- RhKSe2 in P-3m1, No. 164, (11-20)-oriented surface, 9.6 Å thick layer: r2SCAN theoretical smallest direct gap 0.423 eV
- WAl2O6 in P-31m, No. 162: HSE06 theoretical smallest direct gap 4.316 eV
- MgBaS2, (001)-oriented film, approximately 9 Å thick, indexed in the unit cell of the ordered structure: HISS theoretical smallest direct gap 3.543 eV
- SrSeO4 in I41/a, (001) surface, 6.1 Å film: HSE06 theoretical smallest direct gap 5.829 eV
- strontium uranate in R-3m, No. 166, (11-20)-oriented surface, 7.8 Å thick layer: HISS theoretical smallest direct gap 4.360 eV
- potassium hexafluorogermanate in Fm-3m, No. 225, (110)-oriented surface, 11.6 Å thick layer: HSE06 theoretical smallest direct gap 8.517 eV
- BiPdCuSe3 in P212121, No. 19, (010)-oriented surface, 11.9 Å thick layer: HSE06 theoretical smallest direct gap 1.006 eV
- ScSbS3 in P21/m, No. 11, freestanding sheet, 1 monolayer: LDA theoretical smallest direct gap 1.141 eV
- Y2ScInN4 in Pmm2: vdW-DF3-opt2 theoretical smallest direct gap 0.553 eV
- SnPt3S8 in P2/m, sheet, 2 layers: HSE12s theoretical smallest direct gap 2.342 eV
- magnesium ditelluride in Pnnm, No. 58, (010)-oriented surface, 10.6 Å thick layer: HSE06 theoretical smallest direct gap 1.429 eV
- HgGeSe in P21/m, No. 11, (010)-oriented surface, 5.9 Å thick layer: HSE06 theoretical smallest direct gap 1.553 eV